Calculated properties

| Crystal | Symmetry | Case | Method | Result |
|---|---|---|---|---|
| LuAuSn | P63mc | under 3 GPa pressure | DFT-PBEsol | density of states at the Fermi level 0.149 states/eV per atom |
| ordered GaTe0.5S0.5 | R-3m | - | DFT-PBEsol | density of states at the Fermi level 0.418 states/eV per atom; mean Fermi velocity 9.729 10⁵ m/s |